r²SCAN run on amorphous InGaZnO4 of low density (4.75 g/cm³), Zn atom (bonded to 4 O; 3.88 Å from the defect) at interstitial H (charge +1; as a hydroxyl; nearest metals Ga at 2.2 Å, Zn at 2.3 Å, Zn at 2.4 Å, In at 3.1 Å and Ga at 3.1 Å) (remark: such values missed their lab check; a learned potential made the glass; includes a lasting rearrangement of the glass) finished: C_Q(⁶⁷Zn) = 27.7 MHz, EFG asymmetry parameter η = 0.51